Computed values

According to RPBE, Ta3W4 (I4/mmm) (slab: large) (remark: +0.09 eV on another face) has a RPBE adsorption energy difference E_ads(N) − E_ads(O) of -0.215 eV. According to RPBE, TaW3 (Immm) (remark: +0.27 eV and +0.12 eV on other faces) has a RPBE adsorption energy difference E_ads(N) − E_ads(O) of 0.00 eV.